DFT results

BaLaCuO3 [Cmcm] was studied in r²SCAN, where its electron effective mass along [100] equals 0.76 m0 and its effective electron mass in the c direction equals 2.0 m0.
Within r²SCAN, Li2ZnGeSe4 [Pc] is found to have an electron effective mass perpendicular to the bc plane of 0.60 m0, an effective electron mass in the c direction of 0.62 m0 and an effective mass of electrons along the crystallographic b axis of 3.8 m0.
C24H26O6S2 [P-1] was studied in r²SCAN+rVV10, where its me* at 3° from a equals 2.5 m0 and its electron effective mass at 10° from the b axis equals 9.4 m0.
Within r²SCAN, Na3LiWO5 [P-1] is found to have an electron effective mass at 7° from the b axis of 3.3 m0, an electron effective mass me* at 15° to [101] of 7.2 m0 and an electron effective mass me* at 13° to [10−1] of 11 m0.
TlMnIBr2 [P2_1/m] was studied in r²SCAN+U+rVV10, where its electron effective mass me* at 2° from c equals 0.26 m0, its effective mass of electrons along the crystallographic b axis equals 1.7 m0 and its electron effective mass m* along a direction tilted 2° from the reciprocal axis a* equals 6.5 m0.
ErTmO2S [P3m1] was studied in r²SCAN, where its me* in the ab plane equals 0.62 m0 and its effective electron mass in the c direction equals 0.81 m0.
C7H4CuNS2 [I-4] was studied in r²SCAN+rVV10, where its me* in the ab plane equals 8.7 m0 and its effective electron mass in the c direction equals 4.9 m0.
Rb2Al2P2O [C2/m] was studied in r²SCAN, where its effective mass of electrons along the crystallographic b axis equals 0.18 m0, its electron effective mass perpendicular to the ab plane equals 0.82 m0 and its electron effective mass along [100] equals 1.7 m0.
FeUBr6 [C2/m] was studied in r²SCAN+U+rVV10, where its me* along [101] equals 3.6 m0.
BaBiVO5 [P-1] was studied in r²SCAN, where its electron effective mass me* at 17° to [111] equals 2.8 m0, its electron effective mass at 19° from the b axis equals 2.9 m0 and its electron effective mass me* at 18° to [1−1−1] equals 7.3 m0.
Within r²SCAN+rVV10, Na3Nd2AcTe6 [C2/m] is found to have an effective mass of electrons along the crystallographic b axis of 0.40 m0, an electron effective mass m* along a direction tilted 4° from the reciprocal axis a* of 0.44 m0 and an electron effective mass me* at 4° from c of 0.56 m0.
Within r²SCAN, LiCdPaS4 [Imma] is found to have an effective mass of electrons along the crystallographic b axis of 3.2 m0 and an electron effective mass along [100] of 15 m0.
Ce6CrSi2S14 [P1] was studied in r²SCAN, where its electron effective mass m* along a direction tilted 14° from the reciprocal axis a* equals 8.2 m0, its electron effective mass me* at 11° to [11−1] equals 18 m0 and its conduction-band effective mass 19° off the ac-plane normal equals 29 m0.
Within r²SCAN+U+rVV10, Mn5SnCl12 [C2/m] is found to have an effective mass of electrons along the crystallographic b axis of 1.4 m0 and an electron effective mass along [100] of 1.4 m0.
Within r²SCAN, K3ReClF6 [P4/mbm] is found to have an effective electron mass in the c direction of 8.3 m0.
Ba3GaAs3 [Pnma] was studied in r²SCAN+rVV10, where its effective mass of electrons along the crystallographic b axis equals 0.42 m0, its electron effective mass along [100] equals 0.71 m0 and its effective electron mass in the c direction equals 3.7 m0.